DFT results

Sn2Si3C4Ge (R3m) (under 4.5 GPa) was studied in LDA, where its computed electronic band gap equals 0.00 eV. Ge5C (I-4m2) was studied in r²SCAN, where its average volume per atom equals 18.9 A^3/atom. HgSr2O3 (R-3m) was studied in MACE-MPA-0 (machine-learned potential), where its formation enthalpy equals -2.17 eV/atom. ZnNi3 (Pm-3m) was studied in LDA (VWN), where its magnetization M equals 0.28 μ_B/atom. Within GGA-PBEsol, WNb4C2N3 (P-6m2) is found to have an electrical resistivity at 300 K of 25.7 micro-ohm cm. HfTiSe2Te2 (P2/m) was studied in rVV10 (remark: without LO-TO splitting), where its maximum zone-center phonon frequency (no LO-TO splitting) equals 231 cm^-1. Al2NiPtCu2 (P4mm) was studied in HSE, where its formation enthalpy equals -0.34 eV/atom. In5NP2As2 (R3m) (-1.6% (0001) biaxial strain) was studied in MACE-MPA-0 (machine-learned potential) (remark: without LO-TO splitting), where its maximum zone-center phonon frequency (no LO-TO splitting) equals 510 cm^-1. Zn6CdTe7 (R3m) was studied in GGA-PBEsol, where its Debye characteristic temperature from elastic data equals 212.4 K. α′-Ga2S3 (Cc) (under 8 GPa) was studied in r²SCAN, where its static dielectric constant ε0 equals 9.6. When Ga2S3 (γ, F-43m) at ambient pressure is measured, the static permittivity is 7.5 (298 K, infrared reflectivity). Within PET-OMat-S (machine-learned potential), PtRhRuW (Pmmm) is found to have an average volume per atom of 14.7 A^3/atom. Within PET-OMat-S (machine-learned potential), GaHg2AgS4 (I-42m) is found to have a minimum optical phonon frequency ω_min at the Γ point (imaginary modes negative) of 29.45 cm^-1.